Computed values

GGA-PBEsol run on tetragonal BaCaMgAu₂ intermetallic (I4̄m2, #119) finished: enthalpy of formation = -0.59 eV atom⁻¹
r2SCAN+rVV10 run on Cu3Au-type VIr₃ finished: D(E) averaged from about 0.4 eV below to about 0.4 eV above E_F = 0.588 states/eV per atom
MS1 run on triclinic MgGa₂Te₃Se (P1, #1) finished: V/N = 31.2 Å3/atom
GGA-PBEsol run on orthorhombic Ba₃SrSbBr₅ (Imm2, #44) finished: theoretical energy gap = 1.34 eV
GGA-PBEsol run on Ca2AuO2Br (R-3m) finished: enthalpy of formation = -2.11 eV atom⁻¹
PET-OMat-S (machine-learned potential) run on orthorhombic Ir₂RhAl₃ intermetallic (Cmmm, #65) finished: incompressibility = 215 GPa
AM05 run on cubic manganese rhodium bismuth antimonide Mn₄Rh₄Bi₃Sb (P4̄3m, #215) (remark: doubtful: it includes the strain energy of another functional's geometry) finished: formation energy referenced to the F4̄3m phases of MnRhSb and MnRhBi = 1.347 meV/atom
r²SCAN run on W2PtAg (Amm2) finished: D(E) averaged from about 0.2 eV below to about 0.2 eV above E_F = 0.801 states/eV per atom
r2SCAN+D3(BJ) run on monoclinic AsP₅ (Cm, #8) finished: V/N = 20.4 Å3/atom
HSE run on orthorhombic Ca₂Au intermetallic (Cmce, #64), -1% uniaxial strain along [100] finished: theoretical energy gap = 0.00 eV
WC run on cubic W₃Ru intermetallic (Fm3̄m, #225), on the lattice of Nb3Ru finished: D(E) averaged from about 0.2 eV below to about 0.2 eV above E_F = 1.223 states/eV per atom, Fermi velocity averaged over the Fermi surface = 3.541 10⁵ m/s
SCAN run on tetragonal LiSrBi intermetallic (P4/nmm, #129) (remark: doubtful: it includes the strain energy of another functional's geometry) finished: enthalpy of formation = -0.93 eV atom⁻¹